With r2SCAN, we obtain for Sr2CrPt3As4 (P-4m2) an As 4p electron count per atom (filled states) of 3.8 and a centre of gravity of the occupied As 4p states with respect to the Fermi energy of -3.99 eV.
Calculations on Hf3Ga (#221) with r2SCAN yield a color coordinate L* of 82, a CIELAB red-green coordinate a* of 1, a CIELAB b* of 7 and a chroma C* of 7.
Calculations on Zr2Au (C2/m) with r2SCAN yield a hyperbolic bandwidth of 0.00 eV and a mean ε2 over 800–2500 nm (interband only, no Drude term) of 40.
With r2SCAN, we obtain for MgCoGaO4 (#91) an E_g (r2SCAN, no SOC) of 1.82 eV.